First-principles data

Sc3CuPt in P2/m, #10 by DFT-r2SCAN => lattice constant a 5.602 Å, lattice constant b 4.529 Å, lattice constant c 7.896 Å, density 6.523 g/cm³, mean distance to the nearest neighbour 2.759 Å, β of the conventional cell 90.03 °
ScAl2Ga2N5 in I-4m2, #119, -0.5% equibiaxial strain in (001) by DFT-r2SCAN => volume 11.5 Å³ per atom
Pb4As2O in I4mm, #107 by MACE-MPA-0 (machine-learned potential) (remark: without LO-TO splitting) => highest zone-center phonon 245 cm⁻¹
ilmenite ZnSnO3, -3% [0001] uniaxial strain by DFT-r2SCAN => electron effective mass 0.22 electron masses